With HSE06 ΔSCF on r2SCAN+rVV10 geometries, we obtain for a surface N atom (bonded to 3 H and Si; donating an H bond to N; 0.9 Å below the adsorbate-free surface's top heavy atom) beside reacted MeSO3H (split into CH3O3S (on Si) and H (on N)) on amorphous Si3N4 with areal densities of 4.3 × 10¹⁴ NH2/cm² and 4.3 × 10¹⁴ NH/cm² (coverage 0.86 per nm²) (remark: its lab check passed, but had no case like this; one small patch, and a learned potential made the glass; the surface is metastable, as it has a lower form; other products may be lower) a N 1s core-level binding energy (CLBE, from the surface's pre-adsorption vacuum level, aligned to one measured peak) of 405.59 eV and a N 1s chemical shift referenced to the substrate's own N 1s line of 4.52 eV.